DFT results

| Formula | Case | Method | Remark | Energy of the final state relative to the neutral dangling bond alone and H2 in the gas [eV] | Reaction energy from separated reactants to separated products [eV] |
|---|---|---|---|---|---|
| germanium dangling bond with two Ge neighbors and one O neighbor, near the interface between Ge(001) and Al2O3 | 0.3 Å into the Ge from interface 2, the lower (001) face of Ge against Al2O3, total charge 0, reaction: Ge• + H2 → Ge-H + H | DFT (r2SCAN) | one path at one site in one model; the released atom ends up bonded, not free; an end point may not be fully relaxed; not checked against measurements | 0.58 | 1.76 |